DFT results

According to PBEsol, the (100) surface of LaRh2Si2N (I4/mmm) (8.0 Å film) has a work function φ of 4.08 eV.
According to HSE06, Te-site Sb (site 5 of 6) in MgCd<sub>4</sub>ZnTe<sub>6</sub> (P3m1) (4.17% Sb doping) (remark: doubtful: a missing or small moment may come from starting with too little spin, or none) has a total magnetization of the cell of 0.000 μ_B and a max. atomic spin moment m<sub>s</sub> of 0.000 μ_B.
At the MACE-MPA-0 (machine-learned potential) level, ScNi<sub>3</sub>Ga<sub>2</sub> (P6<sub>3</sub>/mmc) shows a second-order elastic constant C<sub>44</sub> of 52.21 GPa, a Poisson's ratio from the Hill-averaged bulk and shear moduli of 0.307, a longitudinal wave velocity of the polycrystalline aggregate of 5.317 km/s, a polycrystalline transverse sound velocity of 2.805 km/s and an elastic Debye temperature θ<sub>D</sub> of 389.5 K.
At the rMS-RPBEl level, the (010) surface of TlCdSb (Pnma) (4.9 Å film) (remark: doubtful: it includes the strain energy of another functional's geometry) shows a specific surface energy of 0.26 J/m².
According to HSE06, a (001)-oriented slab of BaCaSn (about 10 Å thick, with magnesium in place of the outermost barium) has an electron affinity of 2.91 eV.
According to MS1, a (010)-oriented CsInBr<sub>3</sub> surface (P-1) (7.5 Å thick film) has an electron affinity of 2.63 eV.
At the HISS level, a (10-10)-oriented PtAs surface (P6<sub>3</sub>/mmc) (13.4 Å thick film) (remark: doubtful: it includes the strain energy of another functional's geometry) shows a specific surface energy of 0.61 J/m².
According to rVV10, a Cl_S center (site 6 of 6) in Mo3ReS6Te2 (#1) (1-in-12 replacement) has a density of states N(E) averaged over approximately E<sub>F</sub> ± 0.4 eV of 0.249 states/eV per atom.
At the PET-OMat-S (machine-learned potential) level, NbAuIn (P63/mmc) shows a volume of 19.2 Å3/atom.
According to HSEsol, a (100)-oriented K<sub>3</sub>F<sub>2</sub>Br surface (Immm) (8.5 Å thick film) has an electron affinity of 1.02 eV.
According to HSE06, neutral antisite Te on the Se sublattice in Zn<sub>5</sub>Se<sub>2</sub>Te<sub>3</sub> (Imm2) (30-atom cell, chemical potentials of the pure elements) (remark: doubtful: it includes the strain energy of another functional's geometry) has a ΔE<sub>f</sub> of 0.56 eV.
Experiment gives Ca3Co2O6 (R-3c) an ordered moment of 5.3 μB (for Co, CoII site, long-period incommensurate structure, moments along c, neutron diffraction). At the r²SCAN level, Ca<sub>3</sub>Co<sub>2</sub>O<sub>6</sub> (R-3c) shows a max. atomic spin moment m<sub>s</sub> of 2.908 μ_B.
At the r²SCAN+D3(BJ) level, a freestanding sheet of ZrTi<sub>2</sub>SnSe<sub>8</sub> (C2/m) (2 layers thick) shows a z<sub>max</sub> − z<sub>min</sub> of the atomic positions of 9.299 Å.
At the r²SCAN level, V3C (Pnma) shows an E<sub>form</sub> of -0.41 eV/atom.
At the r²SCAN level, a neutral missing N atom in Nb<sub>2</sub>CN (Cmc2<sub>1</sub>) (32-atom cell, chemical potentials of the pure elements) shows a ΔE<sub>f</sub> of 3.59 eV.
According to PBEsol, Ni-site Mn (site 2 of 5) in Ni<sub>12</sub>Sn<sub>3</sub>Sb (P4/mmm) (4.17% Mn doping) has a density of states N(E) averaged over approximately E<sub>F</sub> ± 0.4 eV of 0.696 states/eV per atom, an electron spin polarization in an energy window around E<sub>F</sub> of -6.71 %, a total magnetization of the cell of 2.615 μ_B and a max. atomic spin moment m<sub>s</sub> of 2.680 μ_B.